First-principles data

## methylated amorphous SiO$_2$ with 2.8 × 10¹⁴ Si-CH$_3$/cm² and 1.4 × 10¹⁴ OH/cm² (SiOCH model), reaction O-H* + Hf(NMe2)4 → O-Hf(NMe2)3* + HNMe2 (Hf(NMe2)4 = tetrakis(dimethylamido)hafnium) at a full inhibitor layer of butylphosphonic acid (bound by BuPO3H2 + OH* → PC4H10O3* + H2O; 0.7 per nm²), 1.45 nm² cell, gas at 10 Pa
transition-state theory on r²SCAN+rVV10 results
remark: not checked against measurements; from a constrained structure, not a true saddle; one patch of a glass that a learned potential made; the slab may have a lower form; the top may be a constrained point on the way into the layer; with estimated vibrations
log₁₀ of the net reaction rate per surface site (s⁻¹) at 150 °C, side reactions ignored: -2.6
log₁₀ of the net reaction rate per surface site (s⁻¹) at 250 °C, side reactions ignored: -3.1
log₁₀ of the net reaction rate per surface site (s⁻¹) at 350 °C, side reactions ignored: -3.5